rev-vdW-DF2 gives the Mo_W defect 3.1 Å beneath the Si-terminated surface of tetragonal WSi2(112) a height of Mo relative to the top atomic plane of the clean surface of -3.14 angstrom, an off-centre displacement of the molybdenum atom of 0.01 angstrom, a Mo–Si NN distance of 2.58 angstrom, a QTAIM charge of Mo of 0.14 e and a maximum atomic displacement d_max in the host of 0.20 angstrom.